[r2SCAN+rVV10] GeOF2 [No. 52]: distance to the convex hull = 91 meV per atom, cohesive energy per atom = 4.40 eV/atom, ρ_calc = 3.70 g cm⁻³
[r2SCAN+U] LiNi(CO3)(SO4) [P21]: magnetization M = 0.00 Bohr magnetons per atom
[r²SCAN] Ga3AgK2F12 [No. 166]: average Bader volume per K atom = 22.2 Å3, average Bader volume per Ag atom = 18.6 Å3, average Bader volume per Ga atom = 6.4 Å3, average Bader volume per F atom = 14.7 Å3
[r²SCAN] Mg2LaBa [No. 25]: d_NN(La–Mg) = 3.51 angstrom, d_NN(Ba–Mg) = 3.59 angstrom
[r2SCAN+rVV10] AuAgSr2As2 [No. 187]: color coordinate L* = 73, a* (CIELAB colour) = -7, yellowness (b*) = -4, C*_ab = 8
[r²SCAN] PtBaGe2Si [No. 107]: cell volume per atom = 20.9 Å³ per atom
[r²SCAN] AgGaGeO4 [I-4]: average Ag Bader charge = 0.68 e, average Ga Bader charge = 1.99 e, average Ge Bader charge = 2.47 e, average O Bader charge = -1.28 e
[r²SCAN] RhFeZr2 [No. 123]: reflectance at 450 nm = 51 %, reflectance at 550 nm = 54 %, reflectance at 633 nm = 61 %, reflectance at 650 nm = 61 %